Calculations on the tetragonal Si<sub>2</sub>W(001) surface [I4/mmm, No. 139] (11.7 Å thin film) with PBE yield a WF of 4.49 eV. When Si2W (I4/mmm) is measured, the work function is 4.62 eV.
With r2SCAN, we obtain for the rock-salt AsY(001) surface (11.5 Å thin film) a WF of 3.89 eV.
Calculations on the (110) surface of CoNiSi2 [Pmm2] (6.5 Å film) with PBE yield a WF of 4.68 eV.
With PBEsol, we obtain for the CoFe<sub>2</sub>(010) surface [Fmmm, No. 69] (7.9 Å thin film) a WF of 5.01 eV.
With PBEsol+D3(BJ), we obtain for the beta-Sn-type InSb(100) surface (14.5 Å thin film) a WF of 4.26 eV. In the lab, InSb (F-43m) shows a work function of 4.77 eV (300 K, photoelectric emission).
Calculations on a two-dimensional crystal of InSbTe<sub>3</sub> [R3m, No. 160] (2 layers thick) with PBE+D3(BJ) (remark: doubtful) yield a WF of 4.50 eV.
With LDA, we obtain for the GeSn(0001) surface [P-6m2, No. 187] (14.4 Å slab, dangling bonds saturated with H) a WF of 4.18 eV.
With PBE, we obtain for the NiPtSi<sub>2</sub>(100) surface [Pmn2<sub>1</sub>, No. 31] (5.2 Å thin film) a WF of 4.66 eV.
With PBEsol, we obtain for the CrMoSi<sub>2</sub>(001) surface [P2<sub>1</sub>, No. 4] (14.1 Å thin film) a WF of 4.09 eV.
With r2SCAN, we obtain for the B<sub>2</sub>Ta<sub>3</sub>(100) surface [P4/mbm, No. 127] (6.2 Å thin film) a WF of 4.14 eV.
Calculations on the alpha-MoSi<sub>2</sub>(100) surface [I4/mmm, No. 139] (4.8 Å thin film) with LDA yield a WF of 5.10 eV. Experiment gives MoSi2 (I4/mmm) a work function of 4.73 eV.
Calculations on a (100) film of CdAl2 (about 7 Å thick ({110} on the underlying cubic axes), with Li for the outermost Cd) with PBE yield a WF of 3.73 eV.
Calculations on the Al<sub>2</sub>CoRh(110) surface [P4/mmm, No. 123] (4.2 Å thin film) with PBE yield a WF of 4.68 eV.
With RPBE, we obtain for a two-dimensional crystal of NbS<sub>4</sub>W [Cm, No. 8] (2 layers thick) a WF of 5.82 eV.
With rev-vdW-DF2, we obtain for a two-dimensional crystal of CrSe<sub>4</sub>Ta [Pmn2<sub>1</sub>, No. 31] (2 layers thick) a WF of 5.31 eV.
With PBEsol, we obtain for the CrSe(11-20) surface [P6<sub>3</sub>/mmc, No. 194] (5.5 Å thin film) (remark: not the ground state) a WF of 4.40 eV.
Calculations on the (110) surface of beta-ZrSi [Cmcm] (13.9 Å film) with LDA yield a WF of 2.51 eV.
With PBE, we obtain for a substitutional Cl impurity at the Se site (Cl<sub>Se</sub>) (next to 1 Hf and 2 Ta) in a sheet of HfSe<sub>4</sub>Ta (with 6.25% chlorine and -3% equibiaxial strain in the sheet plane) a WF of 4.67 eV.
With LDA, we obtain for the Cu<sub>3</sub>Sn(0001) surface [P6<sub>3</sub>/mmc, No. 194] (8.5 Å thin film) (remark: doubtful) a WF of 4.80 eV.
With PBEsol, we obtain for the As<sub>2</sub>BaCoNi(100) surface [I-4m2, No. 119] (6.1 Å thin film) a WF of 3.17 eV.
Calculations on the Ge<sub>6</sub>NbTa<sub>2</sub>(001) surface [C222, No. 21] (20.4 Å thin film) with PBE yield a WF of 4.37 eV.
Calculations on the (110) surface of Ta2GaAl [Pmmm] (11.6 Å film) with PBEsol yield a WF of 4.69 eV.
With PBEsol, we obtain for the In<sub>3</sub>NiPd(11-20) surface [P3m1, No. 156] (4.4 Å thin film) a WF of 4.40 eV.
Calculations on the O<sub>5</sub>Sn<sub>2</sub>Zn(001) surface [Cmcm, No. 63] (5.2 Å thin film) with PBEsol+U yield a WF of 6.17 eV.